DFT results

W2NbC2N [P3m1], +2% biaxial strain parallel to (0001)
functional: LDA
strain normal to the (0001) plane: -0.738 %

2H-WSe2, +3% biaxial strain parallel to (0001)
functional: PBE+D3(BJ)
strain normal to the (0001) plane: -1.102 %

W4SeS7 [R3m], +0.5% biaxial strain parallel to (0001)
functional: PBE+D3(BJ)
strain normal to the (0001) plane: -0.257 %

Ni3Fe [R-3m], +1.5% biaxial strain in the (0001) plane
functional: PBEsol
strain normal to the (0001) plane: -0.791 %

HgAs2O6 [P-31m], +2.25% biaxial strain parallel to (0001)
functional: PBEsol
strain normal to the (0001) plane: -2.163 %

alpha-NaS [P-62m], +2% biaxial strain parallel to (0001)
functional: PBE
strain normal to the (0001) plane: -0.602 %

Fe3Y [R-3m], -1.6% biaxial strain parallel to (0001)
functional: PBE
strain normal to the (0001) plane: 1.065 %

SnSSe [P-3m1], +0.5% biaxial strain parallel to (0001)
functional: PBE+D3(BJ)
strain normal to the (0001) plane: -0.520 %